Calculated properties

Q: What does r²SCAN give for Ba3ScTa2O9 (space group P-3m1)?
A: The CIE 1976 lightness is 29, the a* value is 0.00, the b* (CIELAB color) is -12 and the metric chroma C*ab is 12.

Task: estimate the r²SCAN result for Ta4CuGaC2 (space group P-6m2, no. 187).
Answer: CIE 1976 lightness 76, a* value 4, b* (CIELAB color) 5 and metric chroma C*ab 6

Task: estimate the r²SCAN result for Ti5P3 (space group P6_3/mcm, no. 193).
Answer: CIE 1976 lightness 79, a* value 0.00, b* (CIELAB color) 7 and metric chroma C*ab 7

Q: What does r²SCAN give for MoMnGaC (space group P6_3mc, no. 186)?
A: The CIE 1976 lightness is 77, the a* value is 1, the b* (CIELAB color) is 3 and the metric chroma C*ab is 3.